1. ScSbSeTe2 in C2/m, monoclinic, nanosheet, 1L: HISS+SOC electron affinity 4.0 eV
2. HfAu5 in Cmmm, (010) surface, 12.0 Å film: MS-PBEl DOS within ~0.2 eV of EF 0.507 states/eV per atom